single Co atom adsorbed on a pseudomorphic Cu bilayer on Ru(0001) / RPBE (remark: not checked against measurements; the added element's arrangement is assumed) / barrier for exchange with a surface atom 0.569 eV
OH-terminated α-cristobalite SiO2(101) with 4.9 single Si-OH groups per nm², band of the rock of CH3 bonded to N (mixed with the antisymmetric deformation of CH3 bonded to N; the highest in wavenumber of 3 such; one mode per cell) at the reacting site before the step O-Hf(C5H5)(NMe2)(OH)* + H2O → O-Hf(C5H5)(OH)2* + HNMe2 (earlier: HfCp(NMe2)3 binds at O-H and loses NMe2 as HNMe2, then H2O replaces the grafted group's NMe2 with OH, releasing HNMe2), lateral cell size 1.6 nm² / PBEsol (remark: such values missed their lab check in r2SCAN+rVV10) / harmonic wavenumber 1226 cm-1
HfSiO4 (I41/amd), Mn on Hf's site, charge +2, spin 5/2, about Cs symmetry, nucleus: Si with 4 O at 1.60 to 1.64 Å, 3.51 Å from the atom with the most spin / r²SCAN on HSE06 geometries / net spin on the atom (in its Voronoi cell) -0.016 electrons
Si–N bond-breaking reaction of Si(NHSiH3)(NH2)2-NH2 (a cluster representing silicon nitride) with HF and HCl in water, reactants plus 3 explicit H2O, preformed etchant complex conc. 1 M, associative mechanism / LC-ωPBE-D3(BJ)/SMD//B3LYP-D4 (remark: this method missed its lab check) / Gibbs energy of the reactant complex relative to the separated reactants (25 °C) -43.0 kJ/mol / Gibbs energy of the first transition state relative to the separated reactants (Si-O forms, 25 °C) -24.9 kJ/mol / Gibbs energy of the first intermediate relative to the separated reactants (adduct, 25 °C) -52.4 kJ/mol / Gibbs energy of the second intermediate relative to the separated reactants (adduct, 25 °C) -57.4 kJ/mol / Gibbs energy of the third intermediate relative to the separated reactants (adduct, 25 °C) -91.7 kJ/mol / Gibbs energy of the fourth intermediate relative to the separated reactants (adduct, 25 °C) -94.0 kJ/mol
amorphous Ga-Zn mixed oxide with a molar Ga-to-Zn ratio of 1:5, Zn atom (bonded to 4 O; 3.88 Å from the defect) (the lower in coupling of 2 such) at an O vacancy (charge 0; the missing O was bonded to 4 Zn; nearest metals Zn at 1.5 Å, Zn at 1.5 Å, Zn at 1.9 Å, Zn at 2.4 Å and Zn at 3.4 Å) / r2SCAN (remark: such values missed their lab check; a learned potential made the glass) / quadrupole coupling C_Q of ⁶⁷Zn -13.1 MHz / field-gradient asymmetry η 0.89
reaction Ir(C2H4)2(acac)* → Ir(C2H4)(acac)* + C2H4* on Ir(111) precovered with 5.0 C2H5 per nm², 1.61 nm² cell, acac: acetylacetonate / RPBE//rev-vdW-DF2 (remark: DFT didn't follow the whole path; it binds differently on the clean surface; the clean surface's value is doubtful) / energy of the transition state less that on the clean surface, both relative to the gas 3.42 eV
diamond cubic Si (Fd-3m), Cl on Si's site, charge +2, 1 unpaired electron, no free-carrier scattering, 1e20 defects/cm³ / r²SCAN + T-matrix and Boltzmann transport (remark: this method missed its lab check on dopants that give free carriers; leaves out scattering by the defect's spin or reorientation; rough, as an atom is too loosely held to be harmonic; its structure depends on the supercell's size) / reduction of the lattice thermal conductivity at 300 K 73 % / added thermal resistivity at 300 K 16 m K/kW
gaseous Si(allyl)H3, name: (allyl)silane / G0W0@ωB97X-D3(BJ)//ωB97X-D3(BJ) / binding energy of occupied level 7 (counted from the highest, with levels of like energy grouped) 15.0 eV / binding energy of occupied level 8 (counted from the highest, with levels of like energy grouped) 16.2 eV / binding energy of occupied level 9 (counted from the highest, with levels of like energy grouped) 17.8 eV / binding energy of occupied level 10 (counted from the highest, with levels of like energy grouped) 18.9 eV
HfO2 on Si(110) with an interfacial SiO2 layer, O vacancy (charge +2; 0.6 Å into the amorphous SiO2 from the SiO2/HfO2 interface nearest the channel's upper face; nearest its centre are O at 1.7 Å, Hf at 2.3 Å and O at 2.5 Å) in a stack / PBEsol on HSE06 geometries (remark: atoms' shifts narrowly missed their lab check; one small model of the interface; includes a wider rearrangement of the stack) / initial-state O 1s binding-energy shift caused by the defect (one atom 1.7 Å from the defect's centre) 0.92 eV / initial-state Hf 4f binding-energy shift caused by the defect (one atom 2.3 Å from the defect's centre) 0.58 eV / initial-state O 1s binding-energy shift caused by the defect (one atom 2.5 Å from the defect's centre) 0.80 eV / initial-state Hf 4f binding-energy shift caused by the defect (one atom 2.5 Å from the defect's centre) 0.09 eV / initial-state O 1s binding-energy shift caused by the defect (one atom 2.6 Å from the defect's centre) 0.60 eV / initial-state O 1s binding-energy shift caused by the defect (one atom 2.7 Å from the defect's centre) 0.67 eV
gaseous Ni(SiCl3)Cp / ωB97M-V//ωB97X-D3(BJ) (remark: a ground state's spin is unsure) / ground-state spin multiplicity 3
a-HfO2 (6.7 OH/nm²), band of the bend of OH bonded to Hf (one mode per cell) at the reacting site before the step O-H* + HfCl4 → O-HfCl3* + HCl, lateral cell size 1.2 nm² / PBEsol (remark: not checked against measurements; one small patch, and a learned potential made the glass) / infrared intensity (per cell, field normal to the surface) 8.5 km/mol
bare, unpassivated (110) InP, C atom (bonded to O and 2 C; one of 2 alike) of intact adsorbed acetylacetone (enol), areal coverage of 0.68 per square nanometer / r²SCAN ΔSCF on r²SCAN+rVV10 geometries (remark: not checked against measurements) / initial-state part of the C 1s shift (relative to C bonded to O and 2 C in gaseous Hacac, C-O 1.25 Å, C-C 1.43 to 1.50 Å) 1.49 eV
hexagonal La2O3, (N_O + Si_La) complex, charge +3, spin 1/2, on the O site with 4 La at a mean 2.39 Å, about C1 symmetry, nucleus: N with 1 O at 1.36 Å, 1 Si at 1.82 Å and 2 La at 2.71 to 3.01 Å, part of the defect and with the most spin / DD-PBE0 on HSE06 geometries / isotropic ¹⁴N hyperfine coupling a 27.3 MHz / axial ¹⁴N hyperfine coupling b (A∥ = a + 2b) 33.3 MHz / quadrupole coupling eQVzz/h of ¹⁴N -5.11 MHz / net spin on the atom (in its Voronoi cell) 0.642 electrons
short-circuited W(110)/Pca2_1-Hf0.5Zr0.5O2(001)/W(110) heterostructure, 8 cation planes thick, ordered alloy, bcc W strained to fit the film, abrupt single-domain model, polarization counted from cubic fluorite, with 1/2 O removed and 1/2 F added for each outermost cation at its top interface, at the bottom electrode / r²SCAN+rVV10 (remark: this method missed its lab check; includes any change in the interface's bonding) / change in the electron barrier on polarization switching (pointing away from the electrode minus toward it) -0.46 eV / effective screening length -0.033 Å
OH⁻-mediated Si–N bond breaking in the Si(OH)3-NHSiF3 cluster model of silicon nitride in water, 1 M etchant, 3 more waters treated explicitly, associative channel / ωB97M-V/SMD//B3LYP-D4 (remark: this method missed its lab check; no saddle was found, so a constrained structure stands in for it) / electronic energy of the second transition state relative to the separated reactants (Si-N breaks) -45.7 kJ/mol
amorphous ZrSiO4, reaction Si-O + H2 → Si-H + H-O of one molecule with one Si-O bond, lowest found in a search over such bonds / rev-vdW-DF2 on r²SCAN+rVV10 geometries (remark: barely checked against measurements; a learned potential made the glass; probably about 0.2 eV too low, to judge by coupled cluster on molecules; the search is unsure in glasses with a metal; the attacked bond doesn't fully break) / transition-state energy (relative to the free gas and the empty glass) 1.36 eV
clean (100) surface of germanium with p(2×2) ordering of buckled dimers, surface Ge atom (bonded to 3 Ge, and to Cl of the adsorbate; 0.4 Å below the adsorbate-free surface's top heavy atom) beside reacted GeCl4 (split into Cl2Ge (on Ge) and 2 × Cl (on Ge)), areal coverage of 0.78 per square nanometer / HSE06 ΔSCF on r²SCAN+rVV10 geometries (remark: its lab check passed, but had no case like this; a 3p hole stands in for the 3d one; other products may be lower) / core-level Ge 3d5/2 binding energy (from the vacuum level of the adsorbate-free surface, calibrated to one measured line) 34.07 eV / core-level Ge 3d5/2 binding-energy shift (relative to the substrate's own line) 0.25 eV
amorphous Ga-Zn mixed oxide with a molar Ga-to-Zn ratio of 1:1, Zn atom (bonded to 4 O; 3.82 Å from the defect) at an O vacancy (charge 0; the missing O was bonded to 2 Ga and 1 Zn; nearest metals Zn at 1.4 Å, Ga at 1.7 Å, Ga at 3.0 Å, Ga at 3.1 Å and Ga at 3.4 Å) / HSE06 on r²SCAN geometries (remark: such values missed their lab check; a learned potential made the glass) / quadrupole coupling C_Q of ⁶⁷Zn -29.9 MHz
bare cubic zinc-blende ZnS(110), etch step ClF3(g) → ClF2 (on 1 S and 1 Zn) + F (on 1 Zn) (ClF3 breaking its Cl-F bond), lateral cell area of 1.22 nm² / transition-state theory on rev-vdW-DF2//r²SCAN+rVV10 (remark: not checked against measurements; a barrierless path may exist) / log10 of the rate constant of crossing the barrier in s⁻¹ (from the adsorbed state, 25 °C) 11.1 / log10 of the rate constant of crossing the barrier in s⁻¹ (from the adsorbed state, 250 °C) 11.6 / log10 of the rate constant of crossing the barrier in s⁻¹ (from the adsorbed state, 600 °C) 11.9
NbN(100), starting from the clean surface, with 5.2 N per nm² each exchanged for 3 F, lateral cell area of 0.78 nm² / RPBE//r²SCAN+rVV10 (remark: a rebuilt layer, which a real surface needn't reach; the slab may be too thin) / work function 5.72 eV / change in work function from the unmodified surface 2.72 eV
bare wurtzite ZnO(10-10), ligand transfer O* + PF5 → O-PF4* + F*, which hands F to a top Zn atom (originally bonded to 3 O), 1.34 nm² cell / transition-state theory on rev-vdW-DF2//r²SCAN+rVV10 (remark: not checked against measurements) / log10 of the rate constant of crossing the barrier in s⁻¹ (from the adsorbed state, 150 °C) 8.6 / log10 of the rate constant of crossing the barrier in s⁻¹ (from the adsorbed state, 250 °C) 9.4 / log10 of the rate constant of crossing the barrier in s⁻¹ (from the adsorbed state, 350 °C) 10.0
initially clean Al(111) with 14.5 Cl atoms added per nm², recoil ejection of AlCl from the surface, kick along the outward normal to the group fragment of 1 Al and 1 Cl as a whole with ligands that it shared with its neighbours, which has 8 Al-Al and 1 Cl-Al bonds to the surface and whose Al lies 5.68 Å below the highest atom, 0.83 nm² cell at 0 K, one trajectory after a recoil of 11.31 eV / r²SCAN molecular dynamics / angle of its flight from the normal (as the Al4Cl10 comes clear) 16 degrees / kinetic energy of its lateral motion (as the Al4Cl10 comes clear) 0.06 eV / kinetic energy of its rotation and vibration (as the Al4Cl10 comes clear) 2.90 eV / kinetic energy of the slab (as the Al4Cl10 comes clear) 0.55 eV / largest displacement in the slab (as the Al4Cl10 comes clear) 0.61 Å
the transition state of the gas-phase reaction Ru(EtCp)(dmpd) + Si(NH2)4 → Ru(dmpd)(NH2) + Si(NH2)3(cyclo[C(CH2CH3)CHCHCHCH]), singlet path, step 2 of 2; second reactant: a molecular model of an amino group; surface modeled: silicon nitride; dmpd: 2,4-dimethylpentadienyl / ωB97X-D3(BJ) (remark: another of the model's groups binds in the highest saddle, which may lie too low) / magnitude of the imaginary frequency 127 cm-1 / Ru-N distance (additional bond between the two reactants) 2.18 Å / Ru-N Mayer bond order (additional bond between the two reactants) 0.40 / total Hirshfeld charge on the first reactant's atoms 0.04 e
cubic InAl3As4 (P-43m, No. 215), Pt_i, ordered alloy / r²SCAN with HSE06 band edges (remark: a lower state may be missing) / zero phonon line (electron capture at charge +1) 1.69 eV / relaxation energy (electron capture at charge +1) 0.37 eV / mean phonon energy (electron capture at charge +1) 22 meV / lower bound on the Huang Rhys factor (electron capture at charge +1) 16.7 / classical barrier to nonradiative capture (electron capture at charge +1) 1.15 eV / emission width at 300 K (electron capture at charge +1) 0.34 eV
B1 MgO, (Na_Mg + H_i) complex, charge -1, spin 1/2, about C3v symmetry, nucleus: Mg with 6 O at 2.05 to 2.14 Å, 3.45 Å from the atom with the most spin, mean of 6 alike / PBEsol on HSE06 geometries (remark: this charge is never the stable one; the isotropic part lacks core polarization) / isotropic ²⁵Mg hyperfine coupling a -0.78 MHz / axial ²⁵Mg hyperfine coupling b (A∥ = a + 2b) -0.13 MHz
gaseous PHMe, name: hydrido(methyl)phosphorus / binary-encounter-Bethe (BEB) theory on G0W0 levels//ωB97X-D3(BJ) (remark: not checked against measurements) / total electron-impact ionization cross section at 70 eV 7.55 Å² / total electron-impact ionization cross section at 100 eV 7.08 Å² / total electron-impact ionization cross section at 200 eV 5.32 Å² / total electron-impact ionization cross section at 500 eV 2.99 Å² / total electron-impact ionization cross section at 1000 eV 1.78 Å²
cubic Mo3Si (Pm-3n, No. 223), N bound to the Si vacancy, N with 4 NN Mo, one host atom moved: Mo_Mo → Mo_Si, incl. E_f of the vacancy, N relative to N2(g), removed Si relative to pure Si / r²SCAN+rVV10 on rescaled r²SCAN geometries (remark: not checked against measurements) / solution energy (without zero-point energy) 3.95 eV / solution energy (with zero-point energy from r2SCAN) 3.97 eV
bimolecular gas-phase exchange WOCl4 + In(CH3)3 → WO(CH3)Cl3 + In(CH3)2Cl / CCSD(T)//ωB97X-D3(BJ) (remark: not checked against measurements) / reaction enthalpy at 298 K -61.4 kJ/mol
h-BN, (Al_B + Si_B) complex, at the measured lattice, charge +1, atom: N with 1 B at 1.41 Å, 1 Si at 1.63 Å and 1 Al at 1.77 Å, 1.6 Å from the defect / PBEsol ΔSCF on r²SCAN geometries (remark: such values missed their lab check) / core-level N 1s binding-energy shift (relative to the perfect crystal) -0.33 eV
single Ni adatom at a type-A step edge (square microfacet) of Re(0001) / transition-state theory on PBEsol with r²SCAN+rVV10's prefactor (remark: the same calculation in r2SCAN+rVV10 missed its lab check on barriers) / rate per path of descending the step by a hop (25 °C) 11 s⁻¹ / rate per path of descending the step by a hop (100 °C) 2300 s⁻¹ / rate per path of descending the step by a hop (250 °C) 1e+06 s⁻¹ / rate per path of descending the step by a hop (400 °C) 2.9e+07 s⁻¹
hydroxylated (-111) surface of monoclinic ZrO2 with 4.5 bridging OH groups per nm², Al atom (in CH3AlCl; bonded to C and Cl, and to 2 O of the surface) of the adsorbed product of the step O-H* + AlMe2Cl → O-AlMeCl* + CH4, areal coverage of 0.75 per square nanometer / r²SCAN on r²SCAN+rVV10 geometries (remark: the product may have lower forms) / Bader charge of Al (ground state) 2.38 e / Bader charge of Al (with the core hole, counting its charge) 2.64 e / adsorbate's gain of Bader electrons with the core hole (which overstates the charge transfer) 0.32
heavily Si-doped InN (P6₃mc) at a doping level of 4.5×10²⁰ cm⁻³ (1.39% of In replaced), neutral dopants arranged periodically, fixed undoped r2SCAN cell, without spin-orbit interaction / r2SCAN (remark: the same calculation in HSE06 missed its lab check) / rise of the absorption edge (undoped host with as many electrons in jellium) 1.351 eV / optical effective mass (undoped host with as many electrons in jellium) 0.334 m_e / unscreened plasma energy (undoped host with as many electrons in jellium) 1.36 eV